DFT results

Ru(C2H5)Cp(CO)2* → Ru(CH3CH)Cp(CO)2* + H* on Ru(10-15) with 4.1 co-adsorbed C2H5 per nm², 1.69 nm² cell by harmonic transition-state theory on optB88-vdW//rev-vdW-DF2 (remark: the same calculation in rev-vdW-DF2 missed its lab check on clean surfaces' barriers; any barrier to entering the layer is left out; may be too fast, as any rise to the separated fragments isn't counted) → log10 of the reactive sticking probability at 300 °C, assuming no blocking by the layer 0.0
surface reaction Rh(MeNC(Me)NMe)(CO)2(a) → Rh(CH3NC(CH3)NCH2)(CO)2(a) + H(a) on Rh(111) with a preadsorbed CO density of 7.6 nm⁻², 1.57 nm² cell, Me-amd: N,N'-dimethylacetamidinate by harmonic transition-state theory on rev-vdW-DF2 (remark: this method missed its lab check on clean surfaces' barriers; any barrier to entering the layer is left out; may be too fast, as any rise to the separated fragments isn't counted) → log10 of the reactive sticking probability at 300 °C, assuming no blocking by the layer 0.0
reaction Ru(CO)4* → Ru(CO)3* + CO* on Ru/Si-terminated CsCl-type RuSi(110) precovered with 5.1 Cl per nm², 0.97 nm² cell by harmonic transition-state theory on RPBE//rev-vdW-DF2 (remark: the barrier may be too high, as the path starts above the reactants' lowest state; the saddle has no imaginary mode on a rigid slab; the layer rearranges into a higher form than its reference, and a lower one may exist; may be too fast, as any rise to the separated fragments isn't counted) → log10 of the reactive sticking probability at 300 °C, assuming no blocking by the layer -4.1
SiCl4(ads) → SiCl3(ads) + Cl(ads) on MoSi2(112) (tetragonal, Si termination, Br precoverage 6.5 nm⁻²), 1.24 nm² cell by harmonic transition-state theory on rev-vdW-DF2 (remark: this method missed its lab check on clean surfaces' barriers; the layer has a lower arrangement that the search missed; the surface itself rearranges; the layer rearranges into a higher form than its reference, and a lower one may exist; may be too fast, as any rise to the separated fragments isn't counted) → log10 of the reactive sticking probability at 300 °C, assuming no blocking by the layer -17.2
AlI* → Al* + I* on Al/Rh-terminated RhAl(110) with 8.9 O/nm² preadsorbed, 1.01 nm² cell by harmonic transition-state theory on optB88-vdW//rev-vdW-DF2 (remark: the same calculation in rev-vdW-DF2 missed its lab check on clean surfaces' barriers; the surface itself rearranges; may include a further rebuilding of the surface; any barrier to entering the layer is left out) → log10 of the reactive sticking probability at 300 °C, assuming no blocking by the layer 0.0
bond scission in Al(CH3)2Cl* forming Al(CH3)2* + Cl* on Al-terminated θ-CuAl2(001) after preadsorption of 6.8 I atoms nm⁻², 1.46 nm² cell by harmonic transition-state theory on RPBE//rev-vdW-DF2 (remark: the saddle has no imaginary mode on a rigid slab; the surface itself rearranges; any barrier to entering the layer is left out; may be too fast, as any rise to the separated fragments isn't counted) → log10 of the reactive sticking probability at 300 °C, assuming no blocking by the layer -19.0
reaction NiCp(NO)* → Ni(cyclo[CCHCHCHCH])(NO)* + H* on Ni/Si-terminated NiSi(111) precovered with 5.2 Cl per nm², 1.16 nm² cell by harmonic transition-state theory on optB88-vdW//rev-vdW-DF2 (remark: the same calculation in rev-vdW-DF2 missed its lab check on clean surfaces' barriers; the barrier may be too high, as the path starts above the reactants' lowest state; the layer rearranges into a higher form than its reference, and a lower one may exist; the search may have missed a lower arrangement of the layer; may be too fast, as any rise to the separated fragments isn't counted) → log10 of the reactive sticking probability at 300 °C, assuming no blocking by the layer -9.0
the reaction MoO2Cl2* → MoO2Cl* + Cl* on Mo(110) precovered with 14.3 Al per nm², 1.12 nm² cell by harmonic transition-state theory on r²SCAN+rVV10//rev-vdW-DF2 (remark: the same calculation in rev-vdW-DF2 missed its lab check on clean surfaces' barriers; may be too fast, as any rise to the separated fragments isn't counted) → base-10 logarithm of the reactive sticking coefficient at 300 °C 0.0
SiH3CH3* → SiH2CH3* + H* over Si-terminated Mo3Si(110) in the presence of 3.7 PF3 per nm², 1.35 nm² cell by harmonic transition-state theory on optB88-vdW//rev-vdW-DF2 (remark: the same calculation in rev-vdW-DF2 missed its lab check on clean surfaces' barriers; the saddle has no imaginary mode on a rigid slab; the layer rearranges into a higher form than its reference, and a lower one may exist) → log10 of the reactive sticking probability at 300 °C, assuming no blocking by the layer 0.0
SiH2Cl2(ads) → SiHCl2(ads) + H(ads) on WSi2(112) (tetragonal, Si termination, Br precoverage 6.4 nm⁻²), 1.24 nm² cell by harmonic transition-state theory on rev-vdW-DF2 (remark: this method missed its lab check on clean surfaces' barriers; the layer has a lower arrangement that the search missed; the barrier may be too high, as the path starts above the reactants' lowest state; the surface itself rearranges; the layer rearranges into a higher form than its reference, and a lower one may exist) → log10 of the reactive sticking probability at 300 °C, assuming no blocking by the layer -15.5
the reaction Ru(C6H6)(chd)* → Ru(cyclo[CH2CHCHCHCHCH])(C6H6)* + H* on Al-terminated RuAl(100) precovered with 16.1 H per nm², 1.61 nm² cell, chd: 1,3-cyclohexadiene by harmonic transition-state theory on optB88-vdW//rev-vdW-DF2 (remark: the same calculation in rev-vdW-DF2 missed its lab check on clean surfaces' barriers; any barrier to entering the layer is left out; DFT didn't follow the whole path; may be too fast, as any rise to the separated fragments isn't counted) → log10 of the reactive sticking probability at 300 °C, assuming no blocking by the layer -5.3
reaction Ni(CO)4* → Ni(CO)3* + CO* on Si-terminated NiSi2(111) precovered with 2.6 N(CH3)2 per nm², 1.15 nm² cell by harmonic transition-state theory on RPBE//rev-vdW-DF2 (remark: may be too fast, as any rise to the separated fragments isn't counted) → log10 of the reactive sticking probability at 300 °C, assuming no blocking by the layer -26.2